Simulation summary

We ran r²SCAN+rVV10 on F atom adsorbed on bare TaC(100) (coverage of 0.78 × 10¹⁴ cm⁻²) and found that its shortest F(adsorbate)-Ta(surface) bond length is 1.90 Å.
We ran RPBE on atomic F adsorbed on bare cubic TaN(100), distorted (coverage 0.65 per nm²) (remark: distant slab atoms move, so it may depend on the cell's size; the thin slab distorts; the surface is metastable, as it has a lower form) and found that its shortest F(adsorbate)-Ta(surface) bond length is 1.94 Å.
When HF on clean Ta(110) (molecular adsorption, coverage 0.81 nm⁻²) is calculated with r²SCAN+rVV10 (remark: at best metastable, as a reacted form is lower in r2SCAN+rVV10), the shortest F(adsorbate)-Ta(surface) bond length is 2.32 Å and the largest change in F-H bond length on adsorption is 0.063 Å.